Computed values

## Sc4YN5 [I4/mmm]
PBEsol results
D(E) averaged from about 0.2 eV below to about 0.2 eV above EF: 0.029 states/eV per atom

## ordered Ba0.5Sr0.5ZrO3 [P4/mmm]
PBE results
calculated Eg: 3.24 eV

## Pd2RuNiGe2 [P-6m2]
PBEsol results
heat of formation: -0.28 eV/atom

## LaCoO3 [Imma], ferromagnetic
LDA (VWN) results
net spin moment: 0.28 μB per atom
expt.: LaCoO3 (phase not stated): saturation moment per atom = 0.14 μB (film, 10 K, epitaxially strained on LSAT(111))

## T1-phase NaNbO3
PBE results
calculated Eg: 1.77 eV
expt.: NaNbO3 (Pbcm): band gap = 3.28 eV (approximate)

## cubic perovskite KBiO3 [Pm-3m]
rSCAN results
heat of formation: -1.25 eV/atom

## ordered Hf0.75Zr0.25Se2 [Immm]
PBE results
atomic volume: 26.5 Å3/atom

## Ba3TaPb2O9 [P4/mmm], using the Ba3TaTi2O9 cell parameters
LDA results
D(E) averaged from about 0.4 eV below to about 0.4 eV above EF: 0.064 states/eV per atom